First-principles data

Formula  Symmetry  System  Functional  Remark  Defect formation energy [eV]
gallium aluminum phosphide (GaAl5P6)  Pm, no. 6  neutral Al_i, 24 atoms per supercell, pure elements as reference  PBEsol+D3(BJ)  doubtful: it includes the strain energy of another functional's geometry  3.03